Formula & Space group & Method & E$_{form}$ [eV per atom] \\
\hline
In$_2$Sn$_2$Sr$_3$ & Immm, no. 71 & DFT (PBEsol) & -0.59 \\
Mg2Cd4S2Te3Se & C2 & DFT (PBEsol) & -0.57 \\
ordered HfAl$_{0.5}$Ga$_{2.5}$ & Cmmm, no. 65 & r2SCAN meta-GGA & -0.39 \\
ThAu2Si2 & I4/mmm & r2SCAN meta-GGA & -0.58 \\